crystal & space group & functional & result \\
\hline
Li5FeBr8 & Cmmm & r2SCAN+U & average iron spin moment with its induced spin polarisation included 5 μ_B \\
CsFe$_{2}$I$_{8}$Rb & C2/m & r2SCAN+U+rVV10 & average iron spin moment with its induced spin polarisation included 5 μ_B \\
V2CrPtN & P4/mmm & DFT (r2SCAN) & average vanadium spin moment with its induced spin polarisation included 1.23 μ_B; average chromium spin moment with its induced spin polarisation included 2.51 μ_B \\
Mg$_{2}$MnO$_{6}$Sb & P2$_{1}$/m & r2SCAN+U & average manganese spin moment with its induced spin polarisation included 4 μ_B \\
Mn$_{2}$O$_{8}$SnSr$_{2}$ & C2/m & r2SCAN+U & average manganese spin moment with its induced spin polarisation included 3 μ_B \\
Br$_{8}$Fe$_{2}$Na$_{3}$ & C2/m & DFT (r2SCAN) & average iron spin moment with its induced spin polarisation included 4.49 μ_B \\
VRhPd & I4mm & DFT (r2SCAN) & average vanadium spin moment with its induced spin polarisation included 0.86 μ_B \\
BaCaFe$_{4}$O$_{8}$ & P$\bar{3}$1m & DFT (r2SCAN) & average iron spin moment with its induced spin polarisation included 4.57 μ_B \\
Cr$_{4}$GaLiSe$_{8}$ & F$\bar{4}$3m & DFT (r2SCAN) & average chromium spin moment with its induced spin polarisation included 3 μ_B \\
LaGaIrO6 & P-31c & DFT (r2SCAN) & average iridium spin moment with its induced spin polarisation included 2.83 μ_B \\
SrLaMn2O6 & I-42m & DFT (r2SCAN) & average manganese spin moment with its induced spin polarisation included 3.49 μ_B \\
O$_{6}$PdRuSr & P312 & DFT (r2SCAN) & average ruthenium spin moment with its induced spin polarisation included 1.98 μ_B \\
MnO$_{6}$Sb$_{2}$ & P$\bar{3}$1m & r2SCAN+U & average manganese spin moment with its induced spin polarisation included 5 μ_B \\
CoO$_{8}$V$_{3}$ & P1 & r2SCAN+U & average cobalt spin moment with its induced spin polarisation included 3 μ_B \\
Ag$_{3}$LiO$_{6}$Ru$_{2}$ & C2/m & DFT (r2SCAN) & average ruthenium spin moment with its induced spin polarisation included 1.99 μ_B \\
SrNiF5 & C2/c & r2SCAN+U & average nickel spin moment with its induced spin polarisation included 1 μ_B \\